DFT results

r²SCAN+D3(BJ) gives CsLiSnBr4Cl2 (C2) (remark: doubtful) a direction-averaged hole mass mh (harmonic mean) of 3.545 m_e.
DFT (r2SCAN) gives LiBeP (F-43m) a direction-averaged hole mass mh (harmonic mean) of 0.275 m_e.
r²SCAN+D3(BJ)-ATM gives Ca4PBiBrCl (P2/m) a direction-averaged hole mass mh (harmonic mean) of 0.452 m_e and a maximum phonon frequency at Γ (simulation cell) of 263.6 cm⁻¹.
r²SCAN+D3(BJ)-ATM gives LuScNb2O8 (Cm) (remark: doubtful) a direction-averaged hole mass mh (harmonic mean) of 4.200 m_e.
r²SCAN+D3(BJ) gives ScBrI2 (P21/m) a direction-averaged hole mass mh (harmonic mean) of 0.531 m_e.
TASK predicts that Pb2Cd2SSe3 (R3m) has a direction-averaged hole mass mh (harmonic mean) of 0.478 m_e.
mTASK predicts that In2GaAl2Sb5 (Imm2) has a direction-averaged hole mass mh (harmonic mean) of 0.143 m_e.
rVV10 predicts that Sn2STeSe2 (Cm) (remark: doubtful) has a direction-averaged hole mass mh (harmonic mean) of 0.465 m_e.